DFT results

Crystal & System & Theory & Remark & Adsorption energy before reaction (negative if bound) [eV] & Reaction energy (from the separated reactants to the separated products) [eV] & Reaction energy (from the separated reactants to the separated products, at the best site found) [eV] & Reaction energy (from the separated reactants to the adsorbed products, before desorption) [eV] & Desorption energy of the gaseous product [eV] \\
\hline
mixed NH2- and H-terminated Si(100)-(2×1), one of each on every dimer, NH2 all on one side of the dimer row & reaction N-H* + Hf(NEtMe)4 → N-Hf(NEtMe)3* + HNEtMe (first ligand exchange), 1.18 nm² cell & r2SCAN+rVV10 & not checked against measurements & -0.94 & -0.66 & -0.87 & -1.10 & 0.44 \\